DFT results

r²SCAN run on ordered NbRhAs0.25P0.75 (Pm, No. 6) finished: mean interatomic distance between phosphorus and its 9 nearest neighbouring atoms = 2.550 Å, mean interatomic distance between arsenic and its 9 nearest neighbouring atoms = 2.609 Å
r²SCAN run on Sc2Ti6AsP3 (Amm2) finished: mean interatomic distance between phosphorus and its 9 nearest neighbouring atoms = 2.646 Å
GGA-PBEsol run on ordered LiSrAs0.5P0.5 (Pmc2_1, No. 26) finished: mean interatomic distance between phosphorus and its 9 nearest neighbouring atoms = 2.949 Å